Computed values

[LDA] tantalum tungsten sulfide TaWS4, 2D sheet: density of states within about 0.4 eV of the Fermi level = 0.446 states/eV per atom
[PBEsol] HfTi2N3 in P-3m1, neutral Ti-on-Hf antisite, 24-atom cell: density of states within about 0.4 eV of the Fermi level = 0.379 states/eV per atom
[r2SCAN+D3(BJ)] alpha-gold monoselenide, point defect P(Se) (site 1 of 2), 1-in-12 replacement: density of states within about 0.4 eV of the Fermi level = 0.197 states/eV per atom
[PBE] iridium palladium nickel germanide IrPd2NiGe2 in P4/nmm: density of states within about 0.4 eV of the Fermi level = 0.425 states/eV per atom
[PBEsol] VNbC2 in P-6m2: density of states within about 0.4 eV of the Fermi level = 0.791 states/eV per atom, spin polarisation near the Fermi level = 1.42 %, largest spin moment on one atom = 0.237 μB
[PBEsol] hafnium zirconium carbide HfZrC2 in R-3m: density of states within about 0.4 eV of the Fermi level = 0.141 states/eV per atom
[AM05] Ni-Sn compound Ni7Sn4 in P-6m2, point defect V(Ni)^0 (site 2 of 4), 33-atom supercell: density of states within about 0.4 eV of the Fermi level = 0.613 states/eV per atom
[PBEsol] tungsten molybdenum silicide WMoSi4 in Imma, point defect Mn(W), 25% Mn-doped: density of states within about 0.4 eV of the Fermi level = 0.180 states/eV per atom
[PBEsol] tantalum lead selenide TaPbSe2 in P-6m2, point defect W(Ta), 11.1% W-doped (remark: doubtful): density of states within about 0.4 eV of the Fermi level = 0.323 states/eV per atom
[PBE] LiPt2 in Fd-3m, Bi substituting for Li, 25% Bi: density of states within about 0.4 eV of the Fermi level = 0.499 states/eV per atom
[RPBE] AgSe in F-43m: density of states within about 0.4 eV of the Fermi level = 0.866 states/eV per atom
[PBE] CrTe (chromium monotelluride) in Fm-3m, point defect Fe(Cr), 1-in-16 replacement: density of states within about 0.4 eV of the Fermi level = 0.555 states/eV per atom, spin polarisation near the Fermi level = 49.19 %, net spin moment of the cell = 62.09 μB, largest spin moment on one atom = 3.691 μB